Calculations on Ga on N's site in wurtzite GaN [P63mc] (charge -1, spin 1/2, about Cs symmetry, nucleus: Ga with 4 Ga at 2.20 to 2.26 Å, part of the defect and with the most spin) with r²SCAN on HSE06 geometries yield a nuclear quadrupole coupling constant (NQCC) of gallium-69 of 74.6 MHz and a spin density integrated over the atom's Voronoi cell of 0.329 electrons. Calculations on F on O's site next to a vacancy of Ga in beta-Ga2O3 [C2/m] (charge 0, spin 1, on the Ga site with 4 O at a mean 1.84 Å and the O site with 3 Ga at a mean 1.91 Å, about C1 symmetry, nucleus: Ga with 6 O at 1.89 to 2.03 Å, part of the defect, 3.69 Å from the atom with the most spin) with r²SCAN on HSE06 geometries yield a nuclear quadrupole coupling constant (NQCC) of gallium-69 of 17.0 MHz and a spin density integrated over the atom's Voronoi cell of -0.009 electrons. With PBEsol on HSE06 geometries, we obtain for Zn_Ga–Ga_Zn in monoclinic indium gallium zinc oxide [P2/m] (Ga and Zn ordered in rows, charge +1, spin 1/2, about C1 symmetry, nucleus: Ga with 4 O at 1.86 to 1.90 Å, part of the defect, 4.17 Å from the atom with the most spin) a nuclear quadrupole coupling constant (NQCC) of gallium-69 of 10.1 MHz and a spin density integrated over the atom's Voronoi cell of 0.000 electrons.